Calculated properties

Compound, Case, Functional, Remark, Result
β-Si3N4(0001) with 6.0 NH2 and 6.0 NH per nm², "Hf atom (in a molecule with no bond to the surface; bonded to 4 N) of intact adsorbed Hf(NMe2)4, coverage 0.67 per nm²", PBEsol ΔSCF on r2SCAN+rVV10 geometries, "its lab check passed, but had no case like this; its calibration, in a metal, may not carry over; less sure for a transition metal in a compound", "core-level Hf 4f7/2 binding energy (from the vacuum level of the adsorbate-free surface, calibrated to one measured line) 19.30 eV"
unsupported (110) slab of rutile GeO2 (space group P42/mnm) containing 4 cation layers, 2 adsorbed HF per face in a 2×1 cell (36 Å²), r2SCAN+rVV10, not checked against measurements; sensitive to the arrangement of H; the k-mesh can miss a band edge, ionisation energy (mean of both faces) 8.35 eV; electron affinity (mean of both faces) 5.39 eV; computed band gap (counting any surface states) 3.0 eV
amorphous Ga-Zn oxide (Ga:Zn = 5:1), "O atom (bonded to 2 Ga and 1 Zn; 2.97 Å from the defect) at an O vacancy (charge 0; the missing O was bonded to 3 Ga; nearest metals Ga at 1.6 Å, Ga at 1.7 Å, Ga at 2.3 Å, Ga at 3.2 Å and Ga at 3.3 Å)", HSE06 on r2SCAN geometries, such values missed their lab check; a learned potential made the glass; includes a lasting rearrangement of the glass, quadrupole coupling C_Q of ¹⁷O 5.12 MHz
clean anatase TiO2(101) surface, "surface Ti atom (bonded to 5 O, and to Cl of the adsorbate; 0.7 Å below the adsorbate-free surface's top heavy atom) beside intact adsorbed AlMe2Cl, θ = 0.86 nm⁻²", PBEsol ΔSCF on r2SCAN+rVV10 geometries, "its lab check passed, but had no case like this; its calibration, in a metal, may not carry over; less sure, as electrons probably drifted into a level that the hole pulls down; less sure for a transition metal in a compound", "core-level Ti 2p3/2 binding energy (from the vacuum level of the adsorbate-free surface, calibrated to one measured line) 462.96 eV"